First-principles data

At the r2SCAN level, Al2Ni9Ta (P4/mmm) shows a 450 nm reflectance of 58 %, a 550 nm reflectance of 62 %, a 633 nm reflectance of 67 % and a 650 nm reflectance of 68 %.
According to r2SCAN+rVV10, TbZrSb (I4/mmm) has a modulus of the antimony nuclear quadrupole coupling e²Qq/h of 28.8 MHz and a highest NQR transition frequency for Sb of 8.63 MHz.
According to r2SCAN, Rb4CaCd3F12 (Im-3m) has a shortest Cd–F distance of 2.21 angstrom, a shortest Ca–F distance of 2.22 angstrom and a shortest Rb–F distance of 3.13 angstrom.
According to r2SCAN+rVV10, NiLa4Te3 (Cmmm) has a spectral position of the reflectivity minimum of 450 nm and a reflectance at the dip minimum of 26 %.